DFT results

Formula  Space group  Case  Method  Result
monoclinic ZrO2  P21/c  F on O's site next to Sc on Zr's site, charge +1, spin 1/2, on the O site with 3 Zr at a mean 2.09 Å, about C1 symmetry, nucleus: O with 1 Sc at 2.16 Å and 2 Zr at 2.19 to 2.26 Å, with the most spin  r2SCAN on HSE06 geometries  oxygen-17 quadrupole coupling constant (QCC) -12.6 MHz; ∫(ρ↑ − ρ↓) dV over the atom's Voronoi cell 0.718 electrons
reactant complex for gas-phase abstraction from Ga(C2H5)3 by CF3 to give Ga(C2H4)(C2H5)2 and CHF3  -  doublet  ωB97X-D3(BJ)  C–H distance (bond broken in the reaction) 1.10 Å; Mayer bond order of the reaction's scissile C–H bond 0.97; carbon–hydrogen distance for the bond that the reaction forms 3.21 Å; MBO(C–H) for the bond formed during the reaction 0.00